Calculated properties

According to ωB97M-V/SMD//B3LYP-D4 with no outer waters, [La(SO4)2(H2O)7]− in water (capped square antiprismatic, singlet, ligand bound by 2 sulfuryl O; ligand, in any protonation state: sulfate) has a HOMO energy of -9.749 eV, a LUMO energy (may be a diffuse state) of 0.426 eV, a solvation energy ΔE_solv in implicit solvent of -625.1 kJ/mol and a molecular dipole moment referenced to the center of mass of 33.04 D.
According to ωB97M-V/SMD//B3LYP-D4 with no outer waters, aqueous [Mn(C2H7NO)(OH)(H2O)3]⁺ (octahedral, sextet, ligand bound by 1 alcohol OH and 1 amine N, protonated at coordinated alcohol O; ligand, in any protonation state: ethanolamine) has a HOMO energy of -8.333 eV, a LUMO energy (may be a diffuse state) of 0.538 eV, a solvation energy ΔE_solv in implicit solvent of -353.3 kJ/mol and a molecular dipole moment referenced to the center of mass of 11.75 D.